We ran HSE06 on ZnMnS2 (P3m1) and found that its computed band gap is 3.3 eV.
We ran DD-RSH-CAM with spin-orbit coupling on Ag₃AsSe₄ (Pmn2₁) and found that its computed band gap is 1.1 eV.
We ran vdW-DF-cx on scheelite-type barium molybdate (I4₁/a) and found that its density is 4.99 g/cm³ and its energy above competing phases is -80 meV/atom. In the lab, it shows a density of 4.975 g/cm³ (scheelite).
When Cu₂CdGeSe₃S(010) surface (Cm) is calculated with r²SCAN, the adsorption energy of whole CH4 in r2SCAN is -0.15 eV.